With DFT (r2SCAN), we obtain for the carbon–hydrogen complex (C_Si–H_i) in β-silicon nitride (spin magnetic moments of 1 and 0 μB in charge states 0 and -1, respectively, metastable in charge state 0) (remark: it has rearranged away from the named sites; one charge is never the lowest (negative U); such barriers missed their lab check, and real ones can be far lower) a classical electron-capture energy barrier from the crossing of the configuration-coordinate curves, initial charge 0 of 2.18 eV and a Marcus hole-capture barrier, q = -1 of 0.04 eV. With DD-r²SCAN, we obtain for a vacancy of Ga next to a vacancy of N in wurtzite GaN (space group P63mc) (net spin 1 μB at charge +1 and 0 μB at charge 0) (remark: such barriers missed their lab check, and real ones can be far lower) a classical electron-capture energy barrier from the crossing of the configuration-coordinate curves, initial charge +1 of 0.85 eV, a Marcus activation energy for electron capture by the defect in charge state +1 of 0.90 eV and a Marcus hole-capture barrier, q = 0 of 0.30 eV. With HISS, we obtain for the gold–carbon complex (Au_Si–C_Si) in silicon (Si) (total spin moment of 1 μB in the 0 charge state and 2 μB in the -1 charge state) (remark: the spin is unsure; from an extrapolated curve; such barriers missed their lab check, and real ones can be far lower) a classical hole capture barrier at charge -1 from the configuration coordinate diagram of 0.79 eV. With hybrid DFT (HSE06), we obtain for mercury at the silicon position (Hg_Si) in zinc-blende SiGe (alloy with ordered site occupancy, spin-only moment 3 μ_B at charge state +1, 2 μ_B at charge state 0) (remark: the spin is unsure; such barriers missed their lab check, and real ones can be far lower) a classical hole capture barrier at charge 0 from the configuration coordinate diagram of 0.00 eV and a Marcus hole-capture barrier, q = 0 of 0.00 eV.